Simulation summary

According to DLPNO-CCSD(T)/CBS//B3LYP-D4 plus ωB97M-V/SMD solvation, Si–Si scission of SiH2(SiH3)-SiH3 (a cluster representing silicon) by HF in combination with HCl in aqueous medium (3 further explicit waters, etchant at 1 mol/L, its parts already together, direct path with no adduct) (remark: this method missed its lab check) has a Gibbs energy barrier at 25 °C (largest rise from the reactants or any minimum reached first) of 143.9 kJ/mol and a log10 of the Eyring rate per bond in s⁻¹ (25 °C, 1 mol/L of preassociated etchant) of -12.4.
At the PBE0-D3(BJ)/SMD//B3LYP-D4 level, the Si–Si cleavage step involving two HF molecules in aqueous silicon etching (cluster model Si(OH)3-SiH3) (3 further explicit waters, etchant at 1 mol/L, its parts already together, associative path) (remark: this method missed its lab check) shows a Gibbs energy barrier at 25 °C (largest rise from the reactants or any minimum reached first) of 81.7 kJ/mol and a log10 of the Eyring rate per bond in s⁻¹ (25 °C, 1 mol/L of preassociated etchant) of -1.5.
According to PBE0-D3(BJ)/SMD//B3LYP-D4, the aqueous oxidation of the Si-Si bond of SiH(OH)-Si on an edge of a ten-atom cage cut from silicon and capped with H, as on a (100) face (a cluster model of silicon) by peracetic acid (3 further explicit waters, etchant at 1 mol/L, multistep oxidation) (remark: this method missed its lab check; a lower path may exist) has a Gibbs energy barrier at 25 °C (largest rise from the reactants or any minimum reached first) of 73.7 kJ/mol and a log10 of the Eyring rate per bond in s⁻¹ (25 °C, 1 mol/L of etchant) of -0.1.
According to r²SCAN-D4/SMD//B3LYP-D4, the aqueous cleavage of the Si-N bond of Si(NH2)2(OH)-NHSiH3 (a cluster model of silicon nitride) by F⁻ with NH4⁺ (3 further explicit waters, etchant at 1 mol/L, its parts already together, an alternative to the lowest path found, associative path) (remark: this method missed its lab check; ωB97M-V's Si-N barriers are far below those from measured etch rates) has a Gibbs energy barrier at 25 °C (largest rise from the reactants or any minimum reached first) of 46.0 kJ/mol.
According to LC-ωPBE-D3(BJ)/SMD//B3LYP-D4, Si-N bond breaking by H2O (aqueous, Si3N4 cluster model Si(OH)3-NH2) (6 further explicit waters, in pure water, an alternative to the lowest path found, associative path) (remark: this method missed its lab check; ωB97M-V's Si-N barriers are far below those from measured etch rates) has a Gibbs energy barrier at 25 °C (largest rise from the reactants or any minimum reached first) of 45.3 kJ/mol.
At the ωB97M-V/C-PCM//B3LYP-D4 level, the Ge-Ge bond-breaking attack of HF2⁻(aq) on the GeH(GeH3)2-GeH3 cluster model of germanium (3 further explicit waters, etchant at 1 mol/L, an alternative to the lowest path found, direct path with no adduct) (remark: this method missed its lab check; rough, as a constrained structure stands in for a saddle; ωB97M-V's barriers for Ge and SiGe are far above those from measured etch rates) shows a Gibbs energy barrier at 25 °C (largest rise from the reactants or any minimum reached first) of 172.3 kJ/mol.
According to ωB97M-V/SMD//B3LYP-D4, the rupture of the Ge–H bond in GeH(GeH3)2-H (a cluster representing germanium) on reaction with NH2O⁻ in aqueous medium (3 further explicit waters, etchant at 1 mol/L, direct path with no adduct) (remark: this method missed its lab check; ωB97M-V's barriers for Ge and SiGe are far above those from measured etch rates) has a Gibbs energy barrier at 25 °C (largest rise from the reactants or any minimum reached first) of 126.0 kJ/mol, a log10 of the Eyring rate per bond in s⁻¹ (25 °C, 1 mol/L of etchant) of -9.3 and a log10 of the second-order Eyring rate constant per bond in L mol⁻¹ s⁻¹ (25 °C, dilute limit) of -9.3.
At the ωB97M-V/SMD//B3LYP-D4 level, the SiH2F-SiH3 + HO2⁻ reaction in water (Si–Si bond oxidation, silicon cluster model) (3 further explicit waters, etchant at 1 mol/L, an alternative to the lowest path found, multistep oxidation) (remark: this method missed its lab check; rough, as a constrained structure stands in for a saddle) shows a Gibbs energy barrier at 25 °C (largest rise from the reactants or any minimum reached first) of 33.8 kJ/mol.
According to ωB97M-V/SMD//B3LYP-D4, the aqueous oxidation of the Si-H bond of Si(OSiH3)3-H (a cluster model of silicon's native oxide) by H2O2 with HF (3 further explicit waters, etchant at 1 mol/L, its parts already together, multistep oxidation) (remark: this method missed its lab check) has a Gibbs energy barrier at 25 °C (largest rise from the reactants or any minimum reached first) of 129.5 kJ/mol and a log10 of the Eyring rate per bond in s⁻¹ (25 °C, 1 mol/L of preassociated etchant) of -9.9.
At the ωB97M-V/SMD//B3LYP-D4 level, the aqueous cleavage of the Si-N bond of SiH3-NHSiH3 (a cluster model of hydrogen-rich nitride or polysilazane) by F⁻ (3 further explicit waters, etchant at 1 mol/L, associative path) (remark: this method missed its lab check; rough, as its top isn't a saddle; ωB97M-V's Si-N barriers are far below those from measured etch rates) shows a Gibbs energy barrier at 25 °C (largest rise from the reactants or any minimum reached first) of 74.9 kJ/mol, a log10 of the Eyring rate per bond in s⁻¹ (25 °C, 1 mol/L of etchant) of -0.3 and a log10 of the second-order Eyring rate constant per bond in L mol⁻¹ s⁻¹ (25 °C, dilute limit) of -0.3.
At the ωB97M-V/C-PCM//B3LYP-D4 level, the aqueous cleavage of the Si-O bond of Si(OH)2-O in the ring Si(OH)2O(Si(OH)2O)2 (a cluster model of strained SiO2) by HF with H3O⁺ (3 further explicit waters, etchant at 1 mol/L, its parts already together, associative path) (remark: this method missed its lab check) shows a Gibbs energy barrier at 25 °C (largest rise from the reactants or any minimum reached first) of 50.8 kJ/mol and a log10 of the Eyring rate per bond in s⁻¹ (25 °C, 1 mol/L of preassociated etchant) of 3.9.
At the PBE0-D3(BJ)/SMD//B3LYP-D4 level, the aqueous cleavage of the Si-Si bond of SiH2(OH)-SiH2OH (a cluster model of silicon) by water (3 further explicit waters, in pure water, an alternative to the lowest path found, associative path) (remark: this method missed its lab check) shows a Gibbs energy barrier at 25 °C (largest rise from the reactants or any minimum reached first) of 108.6 kJ/mol.